a cubic Rb$_{2}$TeCl$_{6}$(111)/tetragonal ZrO$_{2}$(101) stack was studied in r²SCAN+rVV10 with HSE06 band edges, where its valence offset (film less substrate) equals 0.764 eV and its conduction offset (film less substrate) equals -1.85 eV.
an orthorhombic Na$_{2}$PtO$_{2}$(001)/cubic Cu$_{3}$VS$_{4}$(110) stack was studied in r²SCAN+rVV10 with HSE06 band edges, where its valence offset (film less substrate) equals 1.00 eV and its conduction offset (film less substrate) equals 2.19 eV.
an orthorhombic Rb$_{2}$S$_{5}$(001)/hexagonal CdS(10$\bar{1}$0) stack was studied in r²SCAN+rVV10 with HSE06 band edges, where its valence offset (film less substrate) equals 0.255 eV and its conduction offset (film less substrate) equals 0.820 eV.
Within r²SCAN+rVV10 with HSE06 band edges, a cubic Ca$_{3}$SnO(110)/cubic InAs(110) stack is found to have a valence offset (film less substrate) of 1.14 eV and a conduction offset (film less substrate) of 1.09 eV.